{"formula": "gaseous SMe⁺", "case": "singlet, rearranged, cation of: methanethiyl radical", "xc": "ωB97X-D3(BJ)", "d_min(C–H) [angstrom]": 1.087, "r(C-S) [angstrom]": 1.609}